Calculated properties

cubic AgCaCoH6 (F-43m) by DFT-r2SCAN (remark: doubtful: two programs disagree under PBEsol) => frequency of the lowest Γ-point optical mode (negative values denote imaginary frequencies) 82.76 cm^-1
hexagonal ordered Mg0.5Hg0.5O (P63/mmc) by DFT (LDA) => frequency of the lowest Γ-point optical mode (negative values denote imaginary frequencies) -32.50 cm^-1
monoclinic CaC2N2Se2 (C2/c), +1.2% uniaxial strain along [010] by DFT-r2SCAN => frequency of the lowest Γ-point optical mode (negative values denote imaginary frequencies) 49.19 cm^-1
PtTe5 (Cmmm) by rVV10 => frequency of the lowest Γ-point optical mode (negative values denote imaginary frequencies) 20.88 cm^-1